{"formula": "La/P co-substituted Pca2₁ Hf0.5Zr0.5O2 (La on 3.12% of cation sites, P on 3.12% of cation sites)", "case": "stress-free, one quasi-random Hf15Zr15LaPO64 cell", "xc": "PBEsol", "remark": "not checked against measurements", "direction-averaged optical permittivity": 5.24}
{"formula": "polar orthorhombic (Pca21) Hf0.5Zr0.5O2 with La on 6.25% of the cation sites, Gd on 6.25% of the cation sites and compensating vacancies on 3.12% of the O sites", "case": "stress-free, one quasi-random Hf14Zr14La2Gd2O62 cell", "xc": "PBEsol", "remark": "not checked against measurements", "direction-averaged optical permittivity": 5.19}
{"formula": "Sr-Ta co-doped m-HfO2 (P21/c), 3.12 cat% Sr and 6.25 cat% Ta", "case": "stress-free, one quasi-random Hf29Ta2SrO64 cell", "xc": "r²SCAN+rVV10", "remark": "not checked against measurements", "direction-averaged optical permittivity": 4.63}
{"formula": "yttrium- and hydrogen-doped tetragonal ZrO2 (space group P42/nmc) with Y on 3.12% of the cation sites and H on 1.56% of the anion sites", "case": "stress-free, one quasi-random Zr31YO63H cell", "xc": "LDA", "remark": "not checked against measurements", "direction-averaged optical permittivity": 5.58}
{"formula": "Si/Ti co-substituted Pca2₁ HfO2 (Si on 6.25% of cation sites, Ti on 6.25% of cation sites)", "case": "stress-free, one quasi-random Hf28Si2Ti2O64 cell", "xc": "PBEsol", "remark": "not checked against measurements; the polar phase is strongly distorted", "direction-averaged optical permittivity": 5.13}
{"formula": "monoclinic HfO2:(N,H) (P21/c, N on 3.12% and H on 3.12% of anion sites)", "case": "stress-free, Hf32O60N2H2 cell", "xc": "r2SCAN", "remark": "not checked against measurements", "direction-averaged optical permittivity": 4.65}
{"formula": "tetragonal HfO2:S (P42/nmc), 3.12% anion-site substitution", "case": "stress-free, Hf32O62S2 cell", "xc": "HSE06", "remark": "not checked against measurements; the tetragonal cell is distorted, and is tetragonal only on average", "direction-averaged optical permittivity": 4.56}
{"formula": "tin-doped tetragonal-phase ZrO2 (P42/nmc), doping level 6.25% of cation sites", "case": "clamped to the polar phase's (001) plane at 0% biaxial strain, in its own lowest orientation, one quasi-random Zr30Sn2O64 cell", "xc": "r2SCAN", "remark": "not checked against measurements", "direction-averaged optical permittivity": 5.00}
{"formula": "monoclinic (P21/c) HfO2 with S on 1.56% of the anion sites", "case": "stress-free, Hf32O63S cell", "xc": "LDA", "remark": "not checked against measurements", "direction-averaged optical permittivity": 5.12}
{"formula": "tetragonal (P42/nmc) ZrO2 with Nd on 6.25% of the cation sites and compensating vacancies on 1.56% of the O sites", "case": "clamped to the polar phase's (001) plane at -2% biaxial strain, in its own lowest orientation, one quasi-random Zr30Nd2O63 cell", "xc": "r2SCAN", "remark": "not checked against measurements", "direction-averaged optical permittivity": 5.02}
{"formula": "ZrO2 (orthorhombic, Pca21, polar) with 3.12% of the anions replaced by Se", "case": "stress-free, Zr32O62Se2 cell", "xc": "r2SCAN", "remark": "not checked against measurements", "direction-averaged optical permittivity": 5.36}
{"formula": "Sc/V co-substituted Pca2₁ HfO2 (Sc on 3.12% of cation sites, V on 3.12% of cation sites)", "case": "stress-free, one quasi-random Hf30ScVO64 cell", "xc": "r²SCAN+rVV10", "remark": "not checked against measurements", "direction-averaged optical permittivity": 4.86}
{"formula": "tetragonal HfO2:Ga,V (P42/nmc, 9.38% Ga and 9.38% V relative to all cations)", "case": "stress-free, one quasi-random Hf26Ga3V3O64 cell", "xc": "LDA", "remark": "not checked against measurements; the tetragonal cell is distorted, and is tetragonal only on average", "direction-averaged optical permittivity": 5.39}
{"formula": "polar orthorhombic (Pca21) ZrO2 with N on 3.12% of the anion sites and Cl on 3.12% of the anion sites", "case": "stress-free, Zr32O60N2Cl2 cell", "xc": "PBEsol", "remark": "not checked against measurements", "direction-averaged optical permittivity": 5.70}
{"formula": "Mg-W co-doped m-HfO2 (P21/c), 6.25 cat% Mg and 6.25 cat% W", "case": "stress-free, one quasi-random Hf28Mg2W2O64 cell", "xc": "r²SCAN+rVV10", "remark": "not checked against measurements", "direction-averaged optical permittivity": 4.68}